Computed values

AgCuSb (F-43m) | HSE06 | formation energy per atom 0.01 eV per atom
Ni2CuSn (I4/mmm) | rev-vdW-DF2 | formation energy per atom -0.15 eV per atom
Ga3Al5 (Cmmm) | r²SCAN | mean atomic volume 16.4 Å³ per atom
Pd2AgSn (P4/mmm) | OFR2 (remark: doubtful) | mean Fermi velocity ⟨vF⟩ 6.814 10⁵ m/s
arsenopyrite-type IrN2, -2.4% biaxial strain parallel to (010) | HSE06 | calculated smallest valence-to-conduction band gap at the same k-point 2.031 eV | strain energy per atom 35.23 meV/atom | average in-plane stress (σxx + σyy)/2 (tensile > 0) -27.49 GPa
HfCu4Al (F-43m) | r²SCAN | N(E) within ~0.2 eV of EF 0.436 states/eV per atom | free-carrier plasma energy averaged over all directions 4.019 eV | direction-averaged resistivity scaling figure of merit (ρ0λ) 14.15 10⁻¹⁶ Ω m²
K3RbCl4F4 (Amm2) | PET-MAD-S 1.6 (machine-learned potential) | Voigt–Reuss–Hill shear modulus 9.00 GPa | Young's modulus E in the Hill approximation 24.05 GPa | maximum zone-centre phonon frequency ω_max of the modelled cell 447.4 1/cm | mixing energy relative to RbClF and KClF in the I4/mmm structure 4.959 meV/atom | Poisson's ratio from the Hill-averaged bulk and shear moduli 0.336 | longitudinal wave velocity of the polycrystalline aggregate 3.771 km s⁻¹
CdZn3Se4 (R3m), +1.2% biaxial strain parallel to (11-20) | HSE06 (remark: without LO-TO splitting) | ω_max(Γ) 230 1/cm